Simulation summary

Mg$_{5}$CdPt$_{4}$Au$_{2}$ (space group I4/mmm) was studied in MACE-MPA-0 (machine-learned potential), where its lowest ω$_{opt}$(Γ) (< 0 if imaginary) equals 53.83 cm-1.
Within optB88-vdW, SnV3C2Ge2 (space group Pmm2) (remark: doubtful: it includes the strain energy of another functional's geometry) is found to have a formation energy from the elements of 0.40 eV atom⁻¹.
Within HSEsol+SOC, MoSiC$_{2}$ (space group P6$_{3}$mc) is found to have a calculated energy gap of 0.00 eV.
Within OFR2, Sc$_{5}$Nb$_{2}$O$_{12}$ (space group C2/m) (-1.5% biaxial strain in the (100) plane) is found to have a calculated energy gap of 0.00 eV.
LaBiScAlO$_{6}$ (space group R3) was studied in HSE06, where its average volume per atom equals 12.1 Å³ per atom.
Within PET-OMAD-S (machine-learned potential), ZrTaTiSi$_{6}$ (space group P2) is found to have a lowest ω$_{opt}$(Γ) (< 0 if imaginary) of 108.7 cm-1.
tetragonal KN3 (space group I4/mcm) (-3% uniaxial strain along [100]) was studied in G0W0+BSE, where its E$_{b}$^exc of the direct-exciton ground state equals 2.960 eV and its 589 nm refractive index with excitonic contributions included equals 1.607.
ScKSe$_{2}$ (space group R3m) was studied in r2SCAN, where its formation energy from the elements equals -1.75 eV atom⁻¹.
Cs3 Li2 P2 Rb1 (space group #6) (+3% uniaxial strain along [100]) was studied in r2SCAN, where its static k value equals 13.7.
Na$_{2}$AsPS$_{4}$ (space group P1) was studied in r2SCAN, where its mean electronic dielectric constant ε$_{∞}$ equals 4.864 and its directionally averaged long-wavelength refractive index equals 2.205.
HgMgC$_{4}$N$_{4}$S$_{4}$ (space group I$\bar{4}$) was studied in PBEsol, where its c$_{13}$ equals 3.40 GPa, its c$_{33}$ equals 2.80 GPa, its c$_{44}$ equals 3.76 GPa, its ν (Hill average) equals 0.234, its longitudinal wave velocity of the polycrystalline aggregate equals 1.845 km/s and its S-wave velocity of the polycrystalline material equals 1.087 km/s.
Within optB88-vdW, Mo$_{5}$Ru$_{3}$ (space group Cmmm) (on the lattice of Ta5Ru3) is found to have a density of states within about 0.2 eV of the Fermi energy of 1.062 states/eV per atom.
Within optB86b-vdW, SrPbSeO6 (space group P312) is found to have a formation energy from the elements of -1.43 eV atom⁻¹.
AsSeCl (space group P3m1) was studied in HSE06+D3(BJ), where its calculated direct gap E$_{g}$,dir equals 1.680 eV and its directionally averaged hole effective mass (harmonic mean) equals 0.846 mₑ.
Sc$_{4}$PN$_{3}$ (space group Pm$\bar{3}$m) was studied in PET-OMat-S (machine-learned potential), where its Debye temperature from elastic constants equals 700.8 K.
Within PBEsol, GaAlB$_{2}$Sb$_{4}$ (space group Amm2) (remark: without LO-TO splitting) is found to have a highest Γ-point phonon frequency of 517 cm-1.
MgCN$_{2}$ (space group R$\bar{3}$m) (-1% uniaxial strain along [11-20]) was studied in MS1, where its calculated energy gap equals 4.28 eV.
β1-Cu$_{3}$Al was studied in RPA@r2SCAN, where its formation energy from the elements equals -0.18 eV atom⁻¹. In the lab, Cu3Al (phase not stated) shows a formation enthalpy of -16.8 kcal/mol, or -0.182 eV/atom (298 K).
Within HSE06, ZrGe$_{2}$S$_{5}$Te (space group Cm) is found to have a calculated energy gap of 1.16 eV.
LiNbO3-type ZnGeO$_{3}$ (space group R3c) (-1% uniaxial strain along [11-20]) was studied in PBEsol, where its average volume per atom equals 9.5 Å³ per atom.
In$_{4}$N$_{3}$Sb (space group R3m) was studied in HSEsol, where its density of states within about 0.2 eV of the Fermi energy equals 0.149 states/eV per atom.
Y4AsSb3 (space group Cmmm) was studied in HSE06, where its density of states within about 0.4 eV of the Fermi energy equals 0.096 states/eV per atom.
Within r2SCAN, CaMgAsH (space group P4/nmm) is found to have a directionally averaged hole effective mass (harmonic mean) of 0.695 mₑ.
Within PBEsol, Ca$_{2}$MgCo$_{2}$ (space group Immm) is found to have a longitudinal wave velocity of the polycrystalline aggregate of 4.792 km/s, a S-wave velocity of the polycrystalline material of 2.444 km/s and a Debye temperature from elastic constants of 301.0 K.